DFT results

We ran PBEsol on Zr3Sb in Pm-3m and found that its formation energy is -0.5 eV/atom.

When rhombohedral Ca₂MgZn₃ in R3̄m, no. 166 is calculated with BLYP, the formation energy is -0.3 eV/atom.

We ran r2SCAN on SnGeBi2S5 in R3m (remark: doubtful: it includes the strain energy of another functional's geometry) and found that its formation energy is -0.3 eV/atom.

When Zr6Ga2P in P-62m is calculated with PET-MAD-S 1.6 (machine-learned potential), the formation energy is -0.8 eV/atom.

When tetragonal H₂SeSr₂ in I4/mmm, no. 139 is calculated with LDA, the formation energy is -1.4 eV/atom.

When monoclinic BiF₅Ge in C2/c, no. 15 is calculated with SevenNet-0 (machine-learned potential), the formation energy is -2.2 eV/atom.

We ran HSE06+D3(BJ) on rhombohedral AlBiSe₃ in R3m, no. 160 and found that its formation energy is -0.6 eV/atom.

When rhombohedral GaIn₃La₄ in R3̄m, no. 166 is calculated with HSE06, the formation energy is -0.6 eV/atom.

When Pt2Mo-type VNi2 in Immm is calculated with PET-OMat-S (machine-learned potential), the formation energy is -0.2 eV/atom.

When orthorhombic C₂Mg₂Sc₃Sn₂Ti in Fmmm, no. 69 is calculated with r2SCAN, the formation energy is -0.6 eV/atom.

We ran AM05 on tetragonal Ag₃PdSc₄ in P4/mmm, no. 123 (remark: doubtful: it includes the strain energy of another functional's geometry) and found that its formation energy is -0.4 eV/atom.

When trigonal CMo₂N₂Zr in P3m1, no. 156 is calculated with RPA@r2SCAN, the formation energy is -0.5 eV/atom.

We ran HSE06 on orthorhombic Ag₂Au₃Ni₃ in Fmm2, no. 42 (remark: doubtful: the cell isn't fully relaxed) and found that its formation energy is 0.1 eV/atom.

We ran PBEsol on monoclinic CdHg₂MgTe₄ in Cm, no. 8 and found that its formation energy is -0.4 eV/atom.

When Hf3ZnAl2 in P4/mmm is calculated with PBEsol, the formation energy is -0.3 eV/atom.

When rhombohedral AuBa₂N in R3̄m, no. 166 is calculated with SCAN (remark: doubtful: it includes the strain energy of another functional's geometry), the formation energy is -0.7 eV/atom.

When tetragonal GeNi₃Zr₈ in P422, no. 89 is calculated with PET-OMat-S (machine-learned potential), the formation energy is -0.4 eV/atom.

When CdMg5S5Se in P3m1 is calculated with r2SCAN+D3(BJ) (remark: doubtful: it includes the strain energy of another functional's geometry), the formation energy is -1.5 eV/atom.

We ran PET-MAD-S 1.6+D3(BJ) (machine-learned potential) on orthorhombic Ca₃I₃P in Pmm2, no. 25 and found that its formation energy is -1.7 eV/atom.

We ran HSE06 on cubic OZr₄ in Pm3̄m, no. 221 and found that its formation energy is -1.1 eV/atom.

When monoclinic CGe₂Mg₃N₆ in C2/m, no. 12 is calculated with WC (remark: doubtful: it includes the strain energy of another functional's geometry), the formation energy is -0.1 eV/atom.

When tetragonal Au₃Bi₂Ga in I4/mmm, no. 139 is calculated with r2SCAN, the formation energy is 0.0 eV/atom.

We ran r2SCAN+D3(BJ) on orthorhombic B₂ScTa in Amm2, no. 38 and found that its formation energy is -0.7 eV/atom.

We ran PBEsol on monoclinic AgAuW₁₀ in C2/m, no. 12 and found that its formation energy is 0.3 eV/atom.